DFT results

[transition-state theory on rev-vdW-DF2//r²SCAN+rVV10 (no better than guessing on published processes)] OH-terminated amorphous MoO3 (4.1 groups/nm², a model for natively oxidized Mo) relative to OH-terminated amorphous SiO2 (4.1 groups/nm²), initial uptake of bis(tert-butylimido)bis(dimethylamido)molybdenum with no inhibitor, p_precursor = 10 Pa (remark: this method missed its lab check on sticking probabilities; first steps on ideal surfaces, not a film's selectivity; one patch of a glass that a learned potential made; the slab has a lower form; this approach missed its lab check on selectivity; uptake on SiO2 may be too high; uptake on oxidised Mo may be too high): log₁₀ of the uptake-rate ratio of oxidized Mo to SiO2 at 150 °C = 0.0, log₁₀ of the uptake-rate ratio of oxidized Mo to SiO2 at 250 °C = 0.0, log₁₀ of the uptake-rate ratio of oxidized Mo to SiO2 at 350 °C = 0.0